Simulation summary

HfMoCN [R3m, rhombohedral] | PET-OMat-S (machine-learned potential) | elastic constant C11: 295.1 GPa | elastic constant C12: 184.7 GPa | elastic constant C13: 107.0 GPa | elastic constant C33: 253.8 GPa | elastic constant C44: -126.1 GPa
In [I4/mmm, tetragonal] | PET-OMat-S (machine-learned potential) | elastic constant C11: 55.62 GPa | elastic constant C12: 17.81 GPa | elastic constant C13: 31.16 GPa | elastic constant C33: 48.34 GPa | elastic constant C44: 22.05 GPa [measured: C11 = 44.5 GPa (single crystal, 293 K), C12 = 39.5 GPa (single crystal, 293 K), C13 = 41.2 GPa (tetragonal, single crystal), C33 = 45.2 GPa (body-centered tetragonal, single crystal, 298 K, adiabatic), C44 = 6.55 GPa (single crystal, 293 K)]